Calculated properties

With HSE06 with spin-orbit coupling, we obtain for Ag3CuZnBeSi2Se7S [P1] a density-of-states mass of the n side's electrons of 0.21 mₑ and a calculated excess of its least direct gap over that gap of 0.00 eV.
With HSE06 with spin-orbit coupling, we obtain for BeZnSn2As4 [I-4, No. 82] a density-of-states mass of the n side's electrons of 0.27 mₑ and a calculated excess of its least direct gap over that gap of 0.00 eV.
With HSE06 with spin-orbit coupling, we obtain for Be2InGa3Sn2As8 [P-4] a density-of-states mass of the n side's electrons of 0.30 mₑ and a calculated excess of its least direct gap over that gap of 0.05 eV.